First-principles data

bare Mo(110), C atom (in C2H6Al; bonded to 3 H and Al) of the adsorbed product of the step AlMe3 → AlMe2* + Me*, coverage 0.89 per nm² | PBEsol ΔSCF on r2SCAN+rVV10 geometries (remark: not checked against measurements; the product may have lower forms) | C 1s XPS chemical shift vs. gas-phase Al(CH3)3 (its C bonded to 3 H and Al), corrected by adding the work function of the surface without the adsorbate -1.39 eV
EtSH adsorbed on Ge(100)-(2×1), with one Cl on each dimer atom, molecular adsorption, coverage 0.78 nm⁻² | r2SCAN+rVV10 (remark: not checked against measurements) | energy of adsorption, negative when adsorption is favorable -0.27 eV
gas-phase dissociative electron attachment e⁻ + W(tBu)F5 → W(tBu)F4 + F⁻ | r2SCAN-D4//ωB97X-D3(BJ) (remark: not checked against measurements) | thermochemical reaction threshold ΔE(0 K) 1.30 eV
gaseous CrO2Me, name: methyldioxochromium | ωB97M-V//ωB97X-D3(BJ) (remark: not checked against measurements) | adiabatic electron affinity 2.95 eV
4H-silicon carbide, P–O defect pair (P_Si–O_i), 4H polytype, charge +1, C1 symmetry, atom: the defect's O, with 1 C and 2 Si as neighbours | DFT (r2SCAN) (remark: the defect has a further local mode, which wasn't calculated) | highest single-atom vibrational wavenumber with all other atoms frozen 1047 1/cm | single-atom vibrational frequency along the axis of intermediate stiffness with all other atoms frozen 498 1/cm | Einstein wavenumber along the softest principal axis (all other atoms fixed) 267 1/cm
α-AlF3(01-12) at its fivefold site, reaction Al* + 3 F* + SiBr4(g) → Al vacancy + AlF2Br(g) + SiFBr3(g) at a top Al atom (originally bonded to 5 F), 1.92 nm² cell | HSE06-D3(BJ)//r2SCAN+rVV10 (remark: r2SCAN+rVV10 missed its lab check on which materials etch) | ΔE_rxn per atom removed (overall reaction) 4.97 eV
HfO2 (polar orthorhombic, No. 29) doped with Y and Nb on 6.25% and 6.25% of the cation sites respectively, (001) film with εxx = εyy = -2% in the film plane, one quasirandom Hf28Y2Nb2O64 supercell, monodomain, index 1 for the long axis, index 3 for the polarization direction relative to fluorite | DFT (PBEsol) (remark: not checked against measurements) | elastic tensor component C11 446 GPa | elastic tensor component C22 400 GPa | elastic tensor component C33 409 GPa | elastic tensor component C23 150 GPa | elastic tensor component C13 144 GPa | elastic tensor component C12 196 GPa
bare AlN (10-10) substrate, Al atom (bonded to 3 Cl, and to 2 N and Al of the surface) of intact adsorbed AlCl3, 1.08 nm⁻² coverage | PBEsol ΔSCF on r2SCAN+rVV10 geometries (remark: its lab check passed, but had no case like this; its calibration, in a metal, may not carry over; at best metastable, as a reacted form is lower) | binding energy Eb of the aluminum 2p3/2 level with respect to the vacuum level of the surface without adsorbates (calibrated to one measured line) 80.00 eV
O vacancy in the vicinity of the a-InGaZnO4/a-Al2O3 interface, 3.9 Å from interface 2 in a-InGaZnO4, coordinated by 3 Ga and 1 Zn | hybrid DFT (HSE06) (remark: one site in one model; one charge is only metastable; the glass itself may hold the carrier; an unsure charge correction; this method missed its lab check; includes rebonding) | vertical trap level ET − EV(a-InGaZnO4) for charge 0 → +1 1.49 eV | E_relax after vertical transition (0 → +1) 1.18 eV | configuration-coordinate difference ΔQ between the +1 and 0 charge states 5.5 amu^½ Å
F in place of one Rh atom 0.7 Å below the stepped Rh(211) surface, F relaxes off the site | BEEF-vdW on rescaled rev-vdW-DF2 geometries (remark: the same calculation in rev-vdW-DF2 missed its lab check on pure metals; metastable, as the impurity lies lower away from the site) | reaction energy for substituting F for Rh, consuming HF(g) and yielding ½ H2(g) and Rh(s) 1.15 eV | seg. energy (ref. like site at depth 4.5 Å, negative favors this site) -2.35 eV
clean Co(0001), tetrakis(dimethylamido)hafnium adsorbed on a full inhibitor layer of acetylacetone (enol) (bound by Hacac → C5H7O2* + ½ H2; 2.7 per nm²), supercell area of 1.47 nm² | r2SCAN+rVV10 | d(Hf_mol···H_inh), shortest 3.13 angstrom | Hf height of the precursor above the pristine layer's top heavy atom 3.7 angstrom | Bader charge of the adsorbate 0.02 e
amorphous InGaZnO4 (cooled at 270 K/ps), metal atom (of those within 4 Å) whose 1s level changes most at an O vacancy (charge +2) | LAK on r2SCAN geometries (remark: such values missed their lab check; a learned potential made the glass; most sites include a lasting rearrangement of the glass) | arithmetic mean of the unsigned ⁷¹Ga quadrupole couplings C_Q (eQV_zz/h) at 8 such gallium sites 35.6 MHz | minimum absolute ⁷¹Ga quadrupolar coupling constant C_Q among 8 sites where that atom is Ga 23.3 MHz | largest magnitude of the ⁷¹Ga quadrupole coupling constant C_Q over 8 sites where the metal is Ga 60.3 MHz | 1σ spread in the absolute ⁷¹Ga quadrupole coupling constant C_Q across 8 sites where the atom is Ga 12.5 MHz
amorphous In-Ga-Zn oxide (In:Ga:Zn = 1:3:2), Ga atom (bonded to 4 O at 1.81 to 1.92 Å), defect-free, quenched sample 1 | LAK on r2SCAN geometries (remark: such values missed their lab check; a learned potential made the glass) | gallium-71 quadrupolar coupling C_Q -14.5 MHz
charge-compensated Gd-doped tetragonal ZrO2 (P42/nmc) with Gd on 6.25% of cation sites and vacancies on 1.56% of O sites, epitaxially strained to the (001) plane of the polar phase at +3% biaxial strain, in its own lowest-energy orientation, single Zr30Gd2O63 SQS | HSE06 on r2SCAN+rVV10 geometries (remark: the same calculation in r2SCAN+rVV10 missed its lab check; the tetragonal cell is distorted, and is tetragonal only on average) | energy relative to the polar o-phase (Pca2_1) film -29.7 meV per formula unit
single P atom adsorbed on suspended single-layer black phosphorus | rev-vdW-DF2 (remark: such values missed their lab check) | (1+/0) CTL above the VBM 0.18 eV | (1+/0) CTL below the CBM 0.60 eV | CTL (+1/0) w.r.t. vacuum -4.98 eV | (0/1−) CTL above the VBM 0.82 eV | (0/1−) CTL below the CBM -0.04 eV | CTL (0/-1) w.r.t. vacuum -4.33 eV
H–N bond scission of NH* to H* + N* over the Si termination of CoSi2(111) | rev-vdW-DF2 (remark: not checked against measurements; the surface itself rearranges) | energy of reaction with all species adsorbed separately 0.59 eV
gas-phase reaction Cu(NEtMe) → Cu(NHMe) + C2H4 | r2SCAN-D4//PBE0-D3(BJ) (remark: not checked against measurements; the program warned about an electronic state) | enthalpy of activation at 298 K (one step) 197.5 kJ/mol
gas-phase reaction [Sc(OMe)3]2 → 2 Sc(OMe)3 | ωB97M-V//PBE0-D3(BJ) (remark: not checked against measurements; unsure, as CCSD(T) disagrees) | reaction enthalpy for dissociation at 298 K 255.2 kJ/mol | reaction free energy at 298 K and 1 bar 191 kJ/mol | reaction free energy at 500 K and 1 bar 145 kJ/mol | reaction free energy at 700 K and 1 bar 101 kJ/mol
wurtzite GaN alloyed with Lu at 16.7% of the cation sites, (0001) layer biaxially strained by -1%, one Ga40Lu8N48 quasirandom cell, no configurational averaging | r2SCAN+rVV10 | effective number of nearest neighbors of Ga 4.0 | d_mean(Ga), bond length 1.948 angstrom | effective number of nearest neighbors of Lu 4.0 | d_mean(Lu), bond length 2.146 angstrom | effective number of nearest neighbors of N 3.8 | d_mean(N), bond length 1.967 angstrom
the reaction Al(CH3)3Br* → Al(CH3)3* + Br* on Al/Sc-terminated Al3Sc(111) | optB88-vdW//rev-vdW-DF2 (remark: this method puts whole depositions too far uphill; an adsorbate has partly split) | energy of reaction with all species adsorbed separately -0.35 eV
layer of (100)-oriented o-Hf0.5Zr0.5O2 with an amorphous SiO2 underlayer, Hf atom (bonded to 7 O at 2.04 to 2.28 Å; 2.5 Å from the defect's centre; 1.4 Å into the orthorhombic Hf0.5Zr0.5O2 from the interface) at an O vacancy (charge 0; 0.7 Å into the amorphous SiO2 from the interface) in a stack | HSE06 ΔSCF (remark: atoms' shifts narrowly missed their lab check; one small model of the interface; the alloy is an ordered stand-in; atoms move off their sites; the frozen core made Hf's shifts 21% too large in test molecules) | core-level Hf 4f binding-energy shift (relative to the mean line inside the orthorhombic Hf0.5Zr0.5O2 without the defect) 0.21 eV
amorphous SiCN:H dielectric whose H atomic fraction is 39% (represented by Si36N22C28H54), reaction Si-H + H2 → Si-H + H2 of one molecule with one Si-H bond, at a representative 1.48 Å Si–H bond, with the attacked Si coordinated by 1 H, 1 N and 2 C, and the leaving H by 1 Si | r2SCAN+rVV10 (remark: the glass is a bond-switching model; other bonds change too) | ZPE correction to the TS energy (relative to the gas-phase molecule and the empty glass) 0.11 eV
monoclinic hafnium oxide, B-on-Hf substitution (B_Hf), minimum-energy configuration at every charge state | hybrid DFT (HSE06) (remark: not checked against measurements) | algebraically smallest eigenvalue of Pij, the elastic dipole tensor, in the -1 charge state with EF at the valence-band edge (positive if the crystal expands) -4.7 eV | middle eigenvalue of the elastic dipole tensor, charge state -1, EF at the valence band maximum (positive for lattice expansion) 1.0 eV | most positive principal value of the elastic dipole tensor for charge state -1, Fermi level pinned at the VBM (positive for an expansive defect) 7.7 eV
O-deficient t-ZrO2 (P42/nmc) with 3.12% of O sites vacant and uncompensated, epitaxially constrained to the polar phase's +2% biaxially strained (111) plane, in its own most stable orientation, Zr32O62 cell | DFT (r2SCAN) (remark: the same calculation in r2SCAN+rVV10 missed its lab check; the tetragonal cell is distorted, and is tetragonal only on average; functionals disagree widely) | average clamped static dielectric constant 46.0 | strain-clamped static relative permittivity normal to the film, c axis at about 55° to the normal 31.7 | smallest eigenvalue of the static εr tensor at zero strain change 18.4 | middle eigenvalue of the static dielectric tensor at fixed strain 39.2 | ε_max^S (static, largest principal value) 80.4